formula, space group, method, result
ordered Hg₀.₅Zn₀.₅S, No. 186, Stillinger-Weber (force field), Hill shear modulus 28.12 GPa; isotropic Young's modulus in the Voigt–Reuss–Hill (VRH) scheme 76.14 GPa; elastic constant C11 130.4 GPa; elastic constant C12 67.34 GPa; elastic constant C13 63.95 GPa; elastic constant C33 130.2 GPa
lanthanum orthotantalate (LaTaO₄), No. 13, DFT-r2SCAN, Hill shear modulus 63.15 GPa; isotropic Young's modulus in the Voigt–Reuss–Hill (VRH) scheme 165.7 GPa; Poisson's ratio (Voigt–Reuss–Hill average) 0.312; longitudinal sound velocity v_l (polycrystalline) 5.477 km s⁻¹; v_t (polycrystal) 2.865 km s⁻¹